Simulation summary

Within GGA-PBEsol, Nb$_{6}$C$_{2}$ON$_{3}$ (space group Cm) (+1.2% isotropic strain within the (001) plane) is found to have a lowest optical phonon at the zone centre (negative if imaginary) of 180.0 cm⁻¹.
BaSrZn$_{2}$Sn$_{2}$ (space group P$\bar{3}$m1) was studied in GGA-PBEsol, where its lowest optical phonon at the zone centre (negative if imaginary) equals 53.15 cm⁻¹.
Within r²SCAN, RbSnH (space group Ama2) is found to have a lowest optical phonon at the zone centre (negative if imaginary) of 39.15 cm⁻¹.
Within r2SCAN+D3(BJ), CdPbSeTe (space group P3m1) (P = 3 GPa) is found to have a lowest optical phonon at the zone centre (negative if imaginary) of 10.06 cm⁻¹.
Within HSE, zinc-blende AlN ([001], [110] shear strain component = +1.2%) is found to have a lowest optical phonon at the zone centre (negative if imaginary) of 660.2 cm⁻¹.
Within SOGGA, TiTaNbAl (space group F$\bar{4}$3m) (fixed TiTaMoAl cell) is found to have a lowest optical phonon at the zone centre (negative if imaginary) of 154.6 cm⁻¹.
Within GGA-PBEsol, SnGe$_{3}$STe$_{3}$ (space group Pm) is found to have a lowest optical phonon at the zone centre (negative if imaginary) of 46.57 cm⁻¹.
Within HSE, Y2SnTe4 (space group C2/m) is found to have a lowest optical phonon at the zone centre (negative if imaginary) of 46.81 cm⁻¹.